When a sheet of Bi3SbTe6 in Pm (1 layer) is calculated with r2SCAN+D3(BJ) (remark: doubtful), the reciprocal of the direction-averaged inverse hole effective mass is 0.518 m0.
When the (100) η2-AlCu surface (film 15.9 angstroms in thickness) is calculated with DFT (PBE), the ⟨d$_{NN}$⟩ is 2.467 Å, the vertical distance between the film's topmost and bottommost nuclei is 14.55 Å and the shortest interatomic distance d$_{min}$ is 2.360 Å.
We ran WC on the (0001) rhombohedral GaAlO$_3$ surface in R-3, No. 148 (film 8.9 angstroms in thickness) and found that its conduction band minimum below the vacuum level is 3.11 eV.
When a Se$_{Br}$ center (next to 6 Sb) in triclinic Sb$_4$As$_3$Br$_3$ in P-1, No. 2 (substituted fraction x = 1/9) is calculated with DFT (LDA), the DOS near E$_F$ (about ±0.4 eV) is 0.225 states/eV per atom.
We ran HSE06@PBE on the (11-20) hexagonal Cs$_3$HBr$_2$ surface in P-6m2, No. 187 (film 9.8 angstroms in thickness) and found that its calculated minimum vertical band gap is 3.422 eV.
We ran PBE+D3(BJ) on monoclinic ordered Cd$_{0.5}$Zn$_{0.5}$Cl$_2$ in P2/m, No. 10 and found that its average volume per atom is 23.3 Å³ per atom.
We ran PET-OMAD-S (machine-learned potential) on orthorhombic WZrSi$_2$ in Pmc2$_1$, No. 26 and found that its average volume per atom is 15.4 Å³ per atom.
When MgZrRuGa in F-43m is calculated with DFT (PBEsol), the lattice parameter a is 6.428 Å, the density is 7.160 g/cm3, the ⟨d$_{NN}$⟩ is 2.784 Å and the shortest interatomic distance d$_{min}$ is 2.784 Å.
When a Sn$_{In}$ center in orthorhombic InAl$_2$P$_2$As in Imm2, No. 44 (substituted fraction x = 1/5) is calculated with DFT (PBE) (remark: doubtful: it includes the strain energy of another functional's geometry), the energy of substitution is 1.16 eV.
When the (0001) rhombohedral ordered Sn$_{0.5}$Ge$_{0.5}$ surface in R-3m, No. 166 (film thickness: 21.2 Å, termination: H) is calculated with DFT (r2SCAN), the calculated minimum vertical band gap is 0.183 eV.
When a Va$_{Ge}^{0}$ center (site 2 of 2) in trigonal ScGe$_2$SbTe$_5$ in P3m1, No. 156 (36-atom supercell) is calculated with rev-vdW-DF2, the average outward movement of the atoms coordinating the defect site is -0.001 Å and the greatest distance moved by any host atom is 0.461 Å.
When the (10-11) rhombohedral Pt$_2$Cu$_3$ surface in R-3m, No. 166 (film 9.2 angstroms in thickness) is calculated with DFT (PBEsol), the E$_{vac}$ − E$_F$ is 5.11 eV.
We ran SCAN on monoclinic CuAl$_3$ in C2/m, No. 12 and found that its DOS near E$_F$ (about ±0.4 eV) is 0.344 states/eV per atom.
When cubic ordered Hf$_{0.25}$Ti$_{0.75}$N in Pm-3m, No. 221 is calculated with SevenNet-l3i5 (machine-learned potential), the θ$_D$ from elastic constants is 643.1 K.
When a (11-20) film of Na2HCl (about 7 Å thick ({110} on the underlying cubic axes)) is calculated with DFT (LDA), the ionization energy is 4.99 eV.
We ran SevenNet-0 (machine-learned potential) on a Va$_{Sn}^{0}$ center in ζ′-Au$_5$Sn (24-atom simulation cell, Sn-rich chemical potentials) (remark: doubtful: it relaxed to a cell whose proportions differ from the given one's by over 8%) and found that its formation energy E$_f$ is 0.59 eV.